Simulation summary

According to HSE06, KSn2Br5 (I4/mcm) (carriers: holes) has a minimum same-k energy spacing between the topmost valence band and the next near the valence band maximum in HSE06 of 0.06 eV. At the HSE06 level, ordered CdTe$_{0.5}$S$_{0.5}$ (P$\bar{4}$m2, tetragonal) (carriers: both) shows a minimum same-k energy spacing between the topmost valence band and the next near the valence band maximum in HSE06 of 0.27 eV and an average effective mass of the heavier carrier (HSE06) of 0.49 m0. According to HSE06, InGe$_3$Te (R$\bar{3}$m, rhombohedral) (carriers: both) has a minimum same-k energy spacing between the topmost valence band and the next near the valence band maximum in HSE06 of 0.17 eV, a directional contrast between electrons and holes in HSE06 of 100.0 and an average effective mass of the heavier carrier (HSE06) of 0.23 m0.